Calculated properties

Q: What does r2SCAN+rVV10 give for Al in place of Hf paired with a vacancy of O at the 180° domain wall on (010) in polar orthorhombic (Pca21) Hf0.5Zr0.5O2 (with the tetragonal pattern kept and the polar layers in register, cations ordered in planes that alternate along c, charge +1, defect at (0, 0, 0) and (0.25, -0.25, -0.25) of the non-polar parent's cell, 3-fold O site, one defect per 53 Å² of wall)?
A: The shortest bond of Al (at its best place at the wall) is 1.78 Å, the Bader charge of Al (at its best place at the wall) is 2.56 e, the shortest bond of Al (in its preferred domain) is 1.81 Å and the Bader charge of Al (in its preferred domain) is 2.59 e.

Task: estimate the r2SCAN+rVV10 result for polar orthorhombic Pca2₁ HfO2 with Al on an Hf site paired with a vacant O site at the 180° domain wall on (100) (with the tetragonal pattern reversed and the polar layers in register, charge +1, defect at (0, 0, 0) and (0.25, -0.25, 0.25) of the non-polar parent's cell, 3-fold O site, one defect per 51 Å² of wall) (remark: the defect changes its form as the wall passes).
Answer: shortest bond of Al (at its best place at the wall) 1.80 Å, Bader charge of Al (at its best place at the wall) 2.59 e, shortest bond of Al (in its preferred domain) 1.81 Å and Bader charge of Al (in its preferred domain) 2.59 e